At the DFT-PBE level, V (Im-3m) (+1% uniaxial strain along [001]) shows an in-plane ρλ product of 3.497 10⁻¹⁶ Ω m², a ρ0λ along c of 3.550 10⁻¹⁶ Ω m², a strain energy per atom of 0.509 meV per atom and a uniaxial normal stress (compression negative) of 1.423 GPa.
At the DFT-r2SCAN level, cubic LaH2 (+0.5% biaxial strain in the (001) plane) shows an in-plane ρλ product of 17.54 10⁻¹⁶ Ω m², a ρ0λ along c of 17.13 10⁻¹⁶ Ω m², a strain energy per atom of 0.229 meV per atom and a mean biaxial stress (tension positive) of 0.469 GPa.
According to DFT-PBEsol, anti-CdI2-type Ti2O (P-3m1) has an in-plane ρλ product of 22.37 10⁻¹⁶ Ω m² and a ρ0λ along c of 10.46 10⁻¹⁶ Ω m².
According to DFT-PBEsol, HfRuNiSi2 (I-4m2, no. 119) has an in-plane ρλ product of 15.81 10⁻¹⁶ Ω m², a ρ0λ along c of 8.705 10⁻¹⁶ Ω m², a νH of 0.295, a polycrystalline longitudinal sound velocity of 5.979 km s⁻¹, a transverse acoustic velocity vT in polycrystalline form of 3.225 km s⁻¹ and a θD^el of 443.4 K.
According to DFT-r2SCAN, hexagonal close-packed Ti has an in-plane ρλ product of 12.94 10⁻¹⁶ Ω m² and a ρ0λ along c of 10.44 10⁻¹⁶ Ω m².
At the DFT-r2SCAN level, Ti2RuCu (P4mm, no. 99) shows an in-plane ρλ product of 11.15 10⁻¹⁶ Ω m² and a ρ0λ along c of 8.802 10⁻¹⁶ Ω m².
At the DFT-r2SCAN level, AlB2-type TaB2 (P6/mmm) shows an in-plane ρλ product of 5.825 10⁻¹⁶ Ω m² and a ρ0λ along c of 5.535 10⁻¹⁶ Ω m².
At the DFT (LDA) level, MoP (P-6m2, no. 187) shows an in-plane ρλ product of 12.45 10⁻¹⁶ Ω m² and a ρ0λ along c of 8.984 10⁻¹⁶ Ω m².
At the DFT-PBEsol level, rock-salt TiC (+1.2% biaxial strain in the (001) plane) shows an in-plane ρλ product of 23.86 10⁻¹⁶ Ω m², a ρ0λ along c of 25.34 10⁻¹⁶ Ω m², a strain energy per atom of 5.260 meV per atom and a mean biaxial stress (tension positive) of 6.940 GPa.
According to AM05, In (I4/mmm, no. 139) (+1% biaxial strain in the (001) plane) has an in-plane ρλ product of 7.016 10⁻¹⁶ Ω m², a ρ0λ along c of 7.505 10⁻¹⁶ Ω m², a strain energy per atom of 0.687 meV per atom and a mean biaxial stress (tension positive) of 0.434 GPa.
At the r2SCAN+SOC level, AlB2-type YB2 shows an in-plane ρλ product of 10.96 10⁻¹⁶ Ω m² and a ρ0λ along c of 15.04 10⁻¹⁶ Ω m².
According to DFT-PBEsol, HfTaCN (P3m1, no. 156) has an in-plane ρλ product of 28.69 10⁻¹⁶ Ω m² and a ρ0λ along c of 11.70 10⁻¹⁶ Ω m².
According to DFT-PBEsol, Ba2N (R-3m, no. 166) (+2.4% biaxial strain in the (0001) plane) has an in-plane ρλ product of 24.42 10⁻¹⁶ Ω m², a ρ0λ along c of 90.67 10⁻¹⁶ Ω m², a strain energy per atom of 7.103 meV per atom and a mean biaxial stress (tension positive) of 1.385 GPa.
According to WC, fcc Pd (+2.25% biaxial strain in the (001) plane, other dimensions held) has an in-plane ρλ product of 4.216 10⁻¹⁶ Ω m², a ρ0λ along c of 4.293 10⁻¹⁶ Ω m², a strain energy per atom of 19.17 meV per atom and a mean biaxial stress (tension positive) of 8.349 GPa.
At the DFT-r2SCAN level, TiAl2 (P-3m1, no. 164) shows an in-plane ρλ product of 7.213 10⁻¹⁶ Ω m² and a ρ0λ along c of 10.16 10⁻¹⁶ Ω m².
According to DFT-PBE, HfTiCN (P4/mmm, no. 123) has an in-plane ρλ product of 10.70 10⁻¹⁶ Ω m² and a ρ0λ along c of 9.866 10⁻¹⁶ Ω m².